| Formula | Space group | System | Theory | Result |
|---|---|---|---|---|
| Mo3 N5 Ta1 W1 | P3m1 | substitutional Cr on the W site, sublattice concentration 1/4 | DFT (PBEsol) | density of electronic states g(E) within roughly 0.4 eV on either side of the Fermi level 0.491 states/eV per atom; spin polarisation near the Fermi level 3.04 %; largest atomic spin magnetic moment 1.226 μB |
| Co4 Cu1 | P-6m2 | - | WC | density of electronic states g(E) within roughly 0.4 eV on either side of the Fermi level 0.979 states/eV per atom; spin polarisation near the Fermi level -42.48 %; largest atomic spin magnetic moment 1.561 μB |
| Ta5W2VC8 | Cm | neutral C vacancy (next to 3 Ta and 3 W), 48-atom cell | r2SCAN meta-GGA | density of electronic states g(E) within roughly 0.4 eV on either side of the Fermi level 0.342 states/eV per atom |
| In4 Pd5 Pt4 | P-1 | neutral Pd on the Pt site (site 1 of 2), 26 atoms/cell | DFT (PBEsol) | density of electronic states g(E) within roughly 0.4 eV on either side of the Fermi level 0.432 states/eV per atom |
| ordered Zr2Ga0.5Al0.5 | P4/mcc | neutral vacant Ga site, 24 atoms/cell | WC | density of electronic states g(E) within roughly 0.4 eV on either side of the Fermi level 1.148 states/eV per atom |
| Ag1 Mg3 Zn8 | P3m1 | neutral vacant Mg site (next to 3 Ag, 1 Mg and 12 Zn), 36 atoms/cell | r2SCAN meta-GGA | density of electronic states g(E) within roughly 0.4 eV on either side of the Fermi level 0.240 states/eV per atom |
| Al4 Ir1 Pd3 | R3 | substitutional In on the Al site (next to 6 Al, 2 Ir and 5 Pd), sublattice concentration 1/16 | r2SCAN+SOC | density of electronic states g(E) within roughly 0.4 eV on either side of the Fermi level 0.364 states/eV per atom |
| Sr3Pd2Al9 | Immm | Sn substituting for Al (4-fold site), 5.56% Sn | r2SCAN+D3(BJ)-ATM+SOC | density of electronic states g(E) within roughly 0.4 eV on either side of the Fermi level 0.369 states/eV per atom |
| BaYCuNiO5 | P4mm | neutral Y vacancy, 36-atom cell | r2SCAN meta-GGA | density of electronic states g(E) within roughly 0.4 eV on either side of the Fermi level 0.332 states/eV per atom |
| Mn1 Pt9 Sc2 | P4/mmm | - | DFT-LDA | density of electronic states g(E) within roughly 0.4 eV on either side of the Fermi level 0.725 states/eV per atom; spin polarisation near the Fermi level 17.85 %; largest atomic spin magnetic moment 3.574 μB |
| Co6 Nb1 Ti1 | Fm-3m | - | rev-vdW-DF2 | density of electronic states g(E) within roughly 0.4 eV on either side of the Fermi level 1.206 states/eV per atom |
| Al1 Cu2 Ni1 | I-4m2 | neutral vacant Cu site (site 1 of 2), 32 atoms/cell | DFT (PBEsol) | density of electronic states g(E) within roughly 0.4 eV on either side of the Fermi level 0.411 states/eV per atom |
| B3 V1 | R-3m | neutral vacant B site (4-fold site), 32 atoms/cell | HSE06 hybrid DFT | density of electronic states g(E) within roughly 0.4 eV on either side of the Fermi level 0.222 states/eV per atom |
| manganese dioxide | Pnnm | neutral F interstitial, 24 atoms/cell | DFT (PBEsol) | density of electronic states g(E) within roughly 0.4 eV on either side of the Fermi level 0.290 states/eV per atom; spin polarisation near the Fermi level 15.83 %; net magnetic moment of the simulation cell (spin only) 0.901 μB; largest atomic spin magnetic moment 2.286 μB |
| delta-tungsten mononitride | - | - | r2SCAN meta-GGA | density of electronic states g(E) within roughly 0.4 eV on either side of the Fermi level 0.500 states/eV per atom |
| V5W11 | P4/mmm | neutral W vacancy (site 1 of 4), 32-atom cell | r2SCAN+rVV10 | density of electronic states g(E) within roughly 0.4 eV on either side of the Fermi level 0.631 states/eV per atom |